Simulation summary

RbBeCl3(010) surface (space group Cmc21), 13.7 Å thick; DFT-r2SCAN; surface energy per unit area: 0.11 J/m^2
BaYAgSe3(110) surface (space group Cmcm), 8.1 Å thick; DFT-r2SCAN; surface energy per unit area: 0.60 J/m^2
MgHg2Zn2Te5(100) surface (space group Imm2), 6.7 Å thick; DFT-HSE06; surface energy per unit area: 0.24 J/m^2
Y2PtAl(110) surface (space group P4/mmm), 12.5 Å thick; LDA (VWN) (remark: doubtful: it includes the strain energy of another functional's geometry); surface energy per unit area: 1.34 J/m^2
Ni5Al3 (space group Pbam), (100) surface, 9.9 Å film; r2SCAN+rVV10; surface energy per unit area: 2.66 J/m^2
RbCo3O6(010) surface (space group C2/m), 12.6 Å thick; PET-OMat-S (machine-learned potential); surface energy per unit area: 0.90 J/m^2
CaGa4 (space group C2/m), (010) surface, 12.1 Å film; DFT-r2SCAN; surface energy per unit area: 0.95 J/m^2
Ta4MoCr(110) surface (space group P4/mmm), 6.7 Å thick; DFT-HSE06 (remark: doubtful: it includes the strain energy of another functional's geometry); surface energy per unit area: 2.91 J/m^2
ordered HgSe0.5Te0.5(100) surface (space group Pmn21), 6.7 Å thick; DFT-HSE06 (remark: doubtful: it includes the strain energy of another functional's geometry); surface energy per unit area: 0.15 J/m^2
Nb4AlSiC2(11-20) surface (space group P-6m2), 7.8 Å thick; DFT-HSE06 (remark: doubtful: it includes the strain energy of another functional's geometry); surface energy per unit area: 2.72 J/m^2
CsTlF2(001) surface (space group C2/m), 10.8 Å thick; DFT-HSE06; surface energy per unit area: 0.14 J/m^2
MgAg2GeO4(100) surface (space group I-4), 10.0 Å thick; DFT-HSE06 (remark: doubtful: it includes the strain energy of another functional's geometry); surface energy per unit area: 0.95 J/m^2
Sc3HfCu2(110) surface (space group P4mm), 4.5 Å thick; DFT-HSE06 (remark: doubtful: it includes the strain energy of another functional's geometry); surface energy per unit area: 1.27 J/m^2
FeNiCu2 (space group P4mm), (110) surface, 5.3 Å film; DFT (LDA) (remark: doubtful: it includes the strain energy of another functional's geometry); surface energy per unit area: 2.71 J/m^2
SrAg2Te2(11-20) surface (space group P-3m1), 9.3 Å thick; DFT-r2SCAN; surface energy per unit area: 0.38 J/m^2
Ti5Ru6Al(001) surface (space group Immm), 19.3 Å thick; DFT-r2SCAN; surface energy per unit area: 2.90 J/m^2
Ba3Ca (space group P4/mmm), (110) surface, 6.8 Å film; PET-OMAD-S (machine-learned potential); surface energy per unit area: 0.24 J/m^2
Ca3WN3(0001) surface (space group P63/m), 10.0 Å thick; DFT-HSE06 (remark: doubtful: it includes the strain energy of another functional's geometry); surface energy per unit area: 0.55 J/m^2
IrCuO4(110) surface (space group I41md), 8.8 Å thick; MACE-MPA-0 (machine-learned potential); surface energy per unit area: 0.79 J/m^2
NaCoF3(100) surface (space group Pnma), 8.4 Å thick; DFT-r2SCAN (remark: not the ground state); surface energy per unit area: 0.65 J/m^2
LaAgGa2Al(100) surface (space group I-4m2), 4.3 Å thick; DFT-PBEsol; surface energy per unit area: 1.30 J/m^2
CaRhCoP2(100) surface (space group I-4m2), 7.8 Å thick; DFT-r2SCAN (remark: doubtful: it includes the strain energy of another functional's geometry); surface energy per unit area: 1.28 J/m^2
FrMnBr3(10-10) surface (space group P63/mmc), 6.6 Å thick; DFT-r2SCAN (remark: not the ground state); surface energy per unit area: 0.11 J/m^2
Zr2NbSi2 (space group P4/mbm), (101) surface, 11.4 Å film; DFT-r2SCAN; surface energy per unit area: 2.49 J/m^2